Calculated properties

Nb2GeSe(100) (space group Imm2), 6.9-Å-thick slab by DFT (PBE) → computed energy gap 0.00 eV
stannite CdCu2GeSe4(100), 14.3-Å-thick slab by r2SCAN meta-GGA → computed energy gap 0.87 eV; vs experimental value: bulk CdCu2GeSe4 (stannite, I-42m): band gap 1.29 eV (300 K, indirect)
AgI-IV, 2D slab, 3 ML by HSE06 hybrid DFT → computed energy gap 2.53 eV; vs experimental value: bulk AgI (cubic): band gap 2.8 eV
Ge2N2O (space group Cc) by HSE06@PBE → computed energy gap 4.13 eV